First-principles data

At the DFT-r2SCAN level, ordered MgSe0.8S0.2 (Immm) shows an electron density-of-states effective mass of 0.67 m₀, an effective conduction band density of states (300 K) of 1.4e+19 cm^-3, an energy separation to the next conduction band of 0.50 eV, an effective hole mass of 0.67 m₀, a mh* (DOS) of 1.3 m₀ and a NV (300 K) of 3.5e+19 cm^-3.
According to r2SCAN+rVV10, K3Tb2BiTe6 (C2/m) has an electron density-of-states effective mass of 1.7 m₀, an effective conduction band density of states (300 K) of 5.5e+19 cm^-3, an energy separation to the next conduction band of 0.10 eV, an effective hole mass of 1.8 m₀, a mh* (DOS) of 3.5 m₀ and a NV (300 K) of 1.6e+20 cm^-3.
According to DFT-r2SCAN, K2RuW3O12 (R-3m) has an electron density-of-states effective mass of 2.7 m₀, an effective conduction band density of states (300 K) of 1.1e+20 cm^-3, an energy difference from the first conduction band to the next with the same spin of 0.00 eV, an effective hole mass of 4.0 m₀, a mh* (DOS) of 3.0 m₀ and a NV (300 K) of 1.3e+20 cm^-3.
At the r2SCAN+rVV10 level, YBiTe3 (P21/m) shows an electron density-of-states effective mass of 1.6 m₀, an effective conduction band density of states (300 K) of 5e+19 cm^-3, an energy separation to the next conduction band of 0.23 eV, an effective hole mass of 0.78 m₀, a mh* (DOS) of 1.5 m₀ and a NV (300 K) of 4.5e+19 cm^-3.
According to r2SCAN+rVV10, C18H13ClN2O2 (P-1) has an electron density-of-states effective mass of 2.7 m₀, an effective conduction band density of states (300 K) of 1.1e+20 cm^-3, an energy separation to the next conduction band of 0.11 eV, an effective hole mass of 4.0 m₀, a mh* (DOS) of 5.3 m₀ and a NV (300 K) of 3.1e+20 cm^-3.
Measurements on ZnS (phase not stated) find a hole mass of 0.58 m_e. According to DFT-r2SCAN, ZnS (P3m1) has an electron density-of-states effective mass of 0.20 m₀, an effective conduction band density of states (300 K) of 2.3e+18 cm^-3, an energy separation to the next conduction band of 0.02 eV, an effective hole mass of 1.3 m₀, a mh* (DOS) of 2.0 m₀ and a NV (300 K) of 7.4e+19 cm^-3.
According to DFT-r2SCAN, ScPaGeO6 (P-31c) has an electron density-of-states effective mass of 29 m₀, an effective conduction band density of states (300 K) of 4e+21 cm^-3, an energy separation to the next conduction band of 0.00 eV, an effective hole mass of 2.9 m₀, a mh* (DOS) of 8.8 m₀ and a NV (300 K) of 6.6e+20 cm^-3.
At the DFT-r2SCAN level, LiOsO3 (R-3c) shows an electron density-of-states effective mass of 1.8 m₀, an effective conduction band density of states (300 K) of 5.9e+19 cm^-3, an energy difference from the first conduction band to the next with the same spin of 0.48 eV, an effective hole mass of 1.0 m₀, a mh* (DOS) of 4.1 m₀ and a NV (300 K) of 2.1e+20 cm^-3.
At the r2SCAN+U level, NiSn(BO3)2 (R-3) shows an electron density-of-states effective mass of 0.43 m₀, an effective conduction band density of states (300 K) of 7.1e+18 cm^-3, an energy difference from the first conduction band to the next with the same spin of 0.60 eV, a spin splitting between the conduction band edges of 0.08 eV, an effective hole mass of 1.8 m₀ and a mh* (DOS) of 3.5 m₀.
According to r2SCAN+U, Ra2La2NiW2O12 (R-3m) has an electron density-of-states effective mass of 6.5 m₀, an effective conduction band density of states (300 K) of 4.2e+20 cm^-3, an energy difference from the first conduction band to the next with the same spin of 0.07 eV, a spin splitting between the conduction band edges of 0.00 eV, an effective hole mass of 2.0 m₀ and a mh* (DOS) of 5.0 m₀.
At the r2SCAN+rVV10 level, C7H11NO8Sr (P-1) shows an electron density-of-states effective mass of 15 m₀, an effective conduction band density of states (300 K) of 1.4e+21 cm^-3, an energy separation to the next conduction band of 0.00 eV, an effective hole mass of 11 m₀, a mh* (DOS) of 13 m₀ and a NV (300 K) of 1.1e+21 cm^-3.
According to r2SCAN+rVV10, C14H16CdN10O8 (P-1) has an electron density-of-states effective mass of 5.4 m₀, an effective conduction band density of states (300 K) of 3.1e+20 cm^-3, an energy separation to the next conduction band of 0.08 eV, an effective hole mass of 2.4 m₀, a mh* (DOS) of 3.7 m₀ and a NV (300 K) of 1.8e+20 cm^-3.
At the DFT-r2SCAN level, LaPuO5 (C2/c) shows an electron density-of-states effective mass of 5.5 m₀, an effective conduction band density of states (300 K) of 3.2e+20 cm^-3, an energy difference from the first conduction band to the next with the same spin of 0.00 eV, an effective hole mass of 2.7 m₀, a mh* (DOS) of 4.4 m₀ and a NV (300 K) of 2.3e+20 cm^-3.
According to r2SCAN+rVV10, C17H16ClN2O2P (P-1) has an electron density-of-states effective mass of 6.1 m₀, an effective conduction band density of states (300 K) of 3.8e+20 cm^-3, an energy separation to the next conduction band of 0.23 eV, an effective hole mass of 4.5 m₀, a mh* (DOS) of 4.5 m₀ and a NV (300 K) of 2.4e+20 cm^-3.
According to r2SCAN+U, Li2FeW2O8 (P-1) has an electron density-of-states effective mass of 6.8 m₀, an effective conduction band density of states (300 K) of 4.5e+20 cm^-3, an energy difference from the first conduction band to the next with the same spin of 0.06 eV, a mh* (DOS) of 24 m₀, a NV (300 K) of 2.9e+21 cm^-3 and a ΔE to next VB (same spin) of 1.10 eV.
At the r2SCAN+rVV10 level, C6H6N4O4 (Cc) shows an electron density-of-states effective mass of 5.8 m₀, an effective conduction band density of states (300 K) of 3.5e+20 cm^-3, an energy separation to the next conduction band of 0.00 eV, an effective hole mass of 6.7 m₀, a mh* (DOS) of 12 m₀ and a NV (300 K) of 9.8e+20 cm^-3.